C replacing O in a stack of amorphous HfO2 and amorphous SiO2 between TiN(001) electrodes, O excess 1.7 nm⁻², in the electrode's outer plane at interface 2 (with the amorphous SiO2), at a site bonded to 1 Si + 1 Ti, 8.6×10¹³ per cm² by DFT (PBEsol) (remark: one site in one model; the defect moves or rebonds away from this site; includes a wider rearrangement of the stack; only its sign was checked against measurements) -> shift of the electron barrier (positive if the effective work function rises) 0.06 eV
Mo(110)/monoclinic HfO2(010)/Mo(110) heterostructure with 5.6 added O atoms per nm² and Sc replacing one Hf atom, interface 1, m-HfO2 side, 3.2 Å from the electrode's surface plane, site bonded to 7 O, 9.4×10¹³ /cm² by HSE06 hybrid DFT (remark: one site in one model; another form of the defect shifts it differently; only its sign was checked against measurements) -> shift of the electron barrier (positive if the effective work function rises) 0.23 eV